Computed values

[vdW-DF-C09] monoclinic C6TiZr5 (C2/m), (100) facet, 6.9 Å thick layer (remark: doubtful: it includes the strain energy of another functional's geometry): specific surface energy = 2.06 J m-2
[DFT-PBEsol] orthorhombic Ge2NiRuTi2 (Pmn2_1), (100) facet, 7.6 Å thick layer: specific surface energy = 2.27 J m-2
[DFT-r2SCAN] orthorhombic AgMo3 (Cmmm), (010) facet, 8.7 Å thick layer: specific surface energy = 2.21 J m-2
[DFT-r2SCAN] tetragonal AlTi5Zn4 (P4/mmm), (110) facet, 7.9 Å thick layer (remark: doubtful): specific surface energy = 1.76 J m-2
[r2SCAN+SOC] tetragonal Ag4Al2La (I4/mmm), (100) facet, 7.0 Å thick layer (remark: doubtful: it includes the strain energy of another functional's geometry): specific surface energy = 1.10 J m-2
[r2SCAN+D3(BJ)] RbScTe2 (P63/mmc), (11-20) surface, 10.6 Å film: specific surface energy = 0.51 J m-2
[DFT-r2SCAN] orthorhombic Al4AuPdY2 (Amm2), (010) facet, 10.9 Å thick layer: specific surface energy = 1.52 J m-2
[DFT-r2SCAN] monoclinic La6PS5 (C2/m), (010) facet, 12.4 Å thick layer: specific surface energy = 1.01 J m-2
[DFT-r2SCAN] orthorhombic CdPbSnTe3 (Imm2), (100) facet, 4.4 Å thick layer: specific surface energy = 0.19 J m-2
[r2SCAN+SOC] tetragonal Cu5ScY4 (P4/mmm), (101) facet, 13.3 Å thick layer (remark: doubtful: it includes the strain energy of another functional's geometry): specific surface energy = 1.50 J m-2
[HSE03] V8Cr (I4/mmm), (100) surface, 4.4 Å film (remark: doubtful: it includes the strain energy of another functional's geometry): specific surface energy = 2.65 J m-2
[DFT-PBEsol] tetragonal Ge2OSc4 (I4/mmm), (100) facet, 10.3 Å thick layer: specific surface energy = 1.33 J m-2